Crystal; Space group; Method; Result
cobalt germanide CoGe4; I4/mmm, no. 139; DFT (r2SCAN); "Drude plasma frequency 5.17 eV; rms Fermi velocity ⟨v_F²⟩^(1/2) 6.90 ×10⁵ m/s; bulk resistivity × electron mean free path 13.5 ×10⁻¹⁶ Ω m²; lowest free-carrier plasma energy 4.32 eV; max. plasma freq. 5.55 eV; ρλ product along the best axis 12.7 ×10⁻¹⁶ Ω m²"
Ti5VCo6; Immm; DFT (r2SCAN); "Drude plasma frequency 3.47 eV; rms Fermi velocity ⟨v_F²⟩^(1/2) 3.45 ×10⁵ m/s; bulk resistivity × electron mean free path 15.3 ×10⁻¹⁶ Ω m²; lowest free-carrier plasma energy 3.38 eV; max. plasma freq. 3.53 eV; ρλ product along the best axis 14.5 ×10⁻¹⁶ Ω m²"
cerium hafnium oxide Ce5Hf2O12; C2/m, no. 12; r2SCAN+U; "Drude plasma frequency 0.24 eV; rms Fermi velocity ⟨v_F²⟩^(1/2) 0.17 ×10⁵ m/s; bulk resistivity × electron mean free path 173 ×10⁻¹⁶ Ω m²; lowest free-carrier plasma energy 0.16 eV; max. plasma freq. 0.30 eV; ρλ product along the best axis 108 ×10⁻¹⁶ Ω m²"
Y2FeZnC; P4/mmm; DFT (r2SCAN); "Drude plasma frequency 2.64 eV; rms Fermi velocity ⟨v_F²⟩^(1/2) 2.83 ×10⁵ m/s; bulk resistivity × electron mean free path 22.8 ×10⁻¹⁶ Ω m²; lowest free-carrier plasma energy 2.11 eV; max. plasma freq. 2.86 eV; ρλ product along the best axis 19.6 ×10⁻¹⁶ Ω m²"
La-Ni-Ir-Sn compound LaNiIrSn2; P4/nmm, no. 129; DFT (r2SCAN); "Drude plasma frequency 3.70 eV; rms Fermi velocity ⟨v_F²⟩^(1/2) 5.01 ×10⁵ m/s; bulk resistivity × electron mean free path 18.8 ×10⁻¹⁶ Ω m²; lowest free-carrier plasma energy 2.85 eV; max. plasma freq. 4.06 eV; ρλ product along the best axis 15.7 ×10⁻¹⁶ Ω m²"
PdGa3Sn; P21/m; DFT (r2SCAN); "Drude plasma frequency 5.82 eV; rms Fermi velocity ⟨v_F²⟩^(1/2) 8.72 ×10⁵ m/s; bulk resistivity × electron mean free path 13.9 ×10⁻¹⁶ Ω m²; lowest free-carrier plasma energy 4.62 eV; max. plasma freq. 6.91 eV; ρλ product along the best axis 10.7 ×10⁻¹⁶ Ω m²"
titanium rhodium antimonide Ti6RhSb2; P-62m, no. 189; DFT (r2SCAN); "Drude plasma frequency 3.07 eV; rms Fermi velocity ⟨v_F²⟩^(1/2) 3.00 ×10⁵ m/s; bulk resistivity × electron mean free path 16.0 ×10⁻¹⁶ Ω m²; lowest free-carrier plasma energy 1.68 eV; max. plasma freq. 4.76 eV; ρλ product along the best axis 6.91 ×10⁻¹⁶ Ω m²"
lanthanum molybdenum carbide La2Mo2C3; C2/m, no. 12; DFT (r2SCAN); "Drude plasma frequency 2.74 eV; rms Fermi velocity ⟨v_F²⟩^(1/2) 3.96 ×10⁵ m/s; bulk resistivity × electron mean free path 27.6 ×10⁻¹⁶ Ω m²; lowest free-carrier plasma energy 2.11 eV; max. plasma freq. 3.22 eV; ρλ product along the best axis 22.0 ×10⁻¹⁶ Ω m²"
Sc-Ir-Pt compound Sc2IrPt; Fm-3m, no. 225; DFT (r2SCAN); "Drude plasma frequency 6.59 eV; rms Fermi velocity ⟨v_F²⟩^(1/2) 7.49 ×10⁵ m/s; bulk resistivity × electron mean free path 8.94 ×10⁻¹⁶ Ω m²"
Y-Mg-Al compound YMgAl; Imma, no. 74; DFT (r2SCAN); "Drude plasma frequency 4.07 eV; rms Fermi velocity ⟨v_F²⟩^(1/2) 4.84 ×10⁵ m/s; bulk resistivity × electron mean free path 15.3 ×10⁻¹⁶ Ω m²; lowest free-carrier plasma energy 3.80 eV; max. plasma freq. 4.54 eV; ρλ product along the best axis 12.7 ×10⁻¹⁶ Ω m²"
lanthanum nickel silicide La3Ni2Si2; Immm, no. 71; DFT (r2SCAN); "Drude plasma frequency 2.39 eV; rms Fermi velocity ⟨v_F²⟩^(1/2) 2.54 ×10⁵ m/s; bulk resistivity × electron mean free path 23.5 ×10⁻¹⁶ Ω m²; lowest free-carrier plasma energy 1.64 eV; max. plasma freq. 3.17 eV; ρλ product along the best axis 13.8 ×10⁻¹⁶ Ω m²"
indium tin selenide InSnSe; P-3m1, no. 164; r2SCAN+rVV10; "Drude plasma frequency 1.13 eV; rms Fermi velocity ⟨v_F²⟩^(1/2) 4.70 ×10⁵ m/s; bulk resistivity × electron mean free path 202 ×10⁻¹⁶ Ω m²; lowest free-carrier plasma energy 1.05 eV; max. plasma freq. 1.17 eV; ρλ product along the best axis 176 ×10⁻¹⁶ Ω m²"
Fe-Ni-Rh compound Fe3NiRh4; Pmmm, no. 47; DFT (r2SCAN); "Drude plasma frequency 5.03 eV; rms Fermi velocity ⟨v_F²⟩^(1/2) 4.44 ×10⁵ m/s; bulk resistivity × electron mean free path 12.9 ×10⁻¹⁶ Ω m²; lowest free-carrier plasma energy 4.74 eV; max. plasma freq. 5.23 eV; ρλ product along the best axis 11.5 ×10⁻¹⁶ Ω m²"
Fe-Ni-Rh compound Fe6Ni5Rh; Cmmm, no. 65; DFT (r2SCAN); "Drude plasma frequency 6.07 eV; rms Fermi velocity ⟨v_F²⟩^(1/2) 4.83 ×10⁵ m/s; bulk resistivity × electron mean free path 7.72 ×10⁻¹⁶ Ω m²; lowest free-carrier plasma energy 5.72 eV; max. plasma freq. 6.31 eV; ρλ product along the best axis 6.95 ×10⁻¹⁶ Ω m²"
scandium hafnium telluride ScHf2Te4; C2/m, no. 12; r2SCAN+rVV10; "Drude plasma frequency 2.40 eV; rms Fermi velocity ⟨v_F²⟩^(1/2) 3.67 ×10⁵ m/s; bulk resistivity × electron mean free path 33.3 ×10⁻¹⁶ Ω m²; lowest free-carrier plasma energy 1.43 eV; max. plasma freq. 2.97 eV; ρλ product along the best axis 21.3 ×10⁻¹⁶ Ω m²"
Pt-Ni-In compound Pt2NiIn; P4/mmm, no. 123; DFT (r2SCAN); "Drude plasma frequency 4.72 eV; rms Fermi velocity ⟨v_F²⟩^(1/2) 5.10 ×10⁵ m/s; bulk resistivity × electron mean free path 12.8 ×10⁻¹⁶ Ω m²; lowest free-carrier plasma energy 4.55 eV; max. plasma freq. 5.03 eV; ρλ product along the best axis 11.9 ×10⁻¹⁶ Ω m²"
La-In-Al compound La9InAl2; P4/mmm, no. 123; DFT (r2SCAN); "Drude plasma frequency 3.50 eV; rms Fermi velocity ⟨v_F²⟩^(1/2) 3.22 ×10⁵ m/s; bulk resistivity × electron mean free path 14.5 ×10⁻¹⁶ Ω m²; lowest free-carrier plasma energy 3.40 eV; max. plasma freq. 3.55 eV; ρλ product along the best axis 14.1 ×10⁻¹⁶ Ω m²"
La-Rh-Ag compound La2RhAg2; C2/m, no. 12; DFT (r2SCAN); "Drude plasma frequency 2.80 eV; rms Fermi velocity ⟨v_F²⟩^(1/2) 3.66 ×10⁵ m/s; bulk resistivity × electron mean free path 24.5 ×10⁻¹⁶ Ω m²; lowest free-carrier plasma energy 2.33 eV; max. plasma freq. 3.13 eV; ρλ product along the best axis 19.4 ×10⁻¹⁶ Ω m²"
Ba-Ca-Rh-In compound BaCaRh2In4; Amm2, no. 38; DFT (r2SCAN); "Drude plasma frequency 3.95 eV; rms Fermi velocity ⟨v_F²⟩^(1/2) 5.60 ×10⁵ m/s; bulk resistivity × electron mean free path 18.6 ×10⁻¹⁶ Ω m²; lowest free-carrier plasma energy 2.90 eV; max. plasma freq. 4.63 eV; ρλ product along the best axis 13.2 ×10⁻¹⁶ Ω m²"
rubidium sodium aluminum silicide RbNaAl2Si2; P4mm, no. 99; DFT (r2SCAN); "Drude plasma frequency 1.70 eV; rms Fermi velocity ⟨v_F²⟩^(1/2) 3.99 ×10⁵ m/s; bulk resistivity × electron mean free path 78.2 ×10⁻¹⁶ Ω m²; lowest free-carrier plasma energy 0.15 eV; max. plasma freq. 2.09 eV; ρλ product along the best axis 52.4 ×10⁻¹⁶ Ω m²"
Nb-Cr-Rh compound Nb2CrRh; P4/mmm, no. 123; DFT (r2SCAN); "Drude plasma frequency 4.81 eV; rms Fermi velocity ⟨v_F²⟩^(1/2) 4.27 ×10⁵ m/s; bulk resistivity × electron mean free path 9.58 ×10⁻¹⁶ Ω m²; lowest free-carrier plasma energy 4.31 eV; max. plasma freq. 5.04 eV; ρλ product along the best axis 8.72 ×10⁻¹⁶ Ω m²"
Pd-Cu compound Pd8Cu3; C2/m, no. 12; DFT (r2SCAN); "Drude plasma frequency 4.04 eV; rms Fermi velocity ⟨v_F²⟩^(1/2) 2.83 ×10⁵ m/s; bulk resistivity × electron mean free path 12.2 ×10⁻¹⁶ Ω m²; lowest free-carrier plasma energy 3.58 eV; max. plasma freq. 4.32 eV; ρλ product along the best axis 10.6 ×10⁻¹⁶ Ω m²"
Hf-Mn-Ni compound HfMn4Ni15; P4/mmm, no. 123; DFT (r2SCAN); "Drude plasma frequency 3.74 eV; rms Fermi velocity ⟨v_F²⟩^(1/2) 3.94 ×10⁵ m/s; bulk resistivity × electron mean free path 16.3 ×10⁻¹⁶ Ω m²; lowest free-carrier plasma energy 3.01 eV; max. plasma freq. 4.06 eV; ρλ product along the best axis 13.8 ×10⁻¹⁶ Ω m²"
Mg-Au-Ga compound MgAuGa3; P2_1/m, no. 11; DFT (r2SCAN); "Drude plasma frequency 5.63 eV; rms Fermi velocity ⟨v_F²⟩^(1/2) 9.00 ×10⁵ m/s; bulk resistivity × electron mean free path 15.1 ×10⁻¹⁶ Ω m²; lowest free-carrier plasma energy 4.46 eV; max. plasma freq. 6.35 eV; ρλ product along the best axis 12.1 ×10⁻¹⁶ Ω m²"